{"formula": "trigonal Si3N4(10-10)/FeCo(110)", "xc": "r2SCAN+rVV10", "remark": "this method missed its lab check", "bulk static dielectric constant of the film material along the film normal": 7.84, "electronic contribution to the film material's bulk dielectric constant along the normal": 4.07}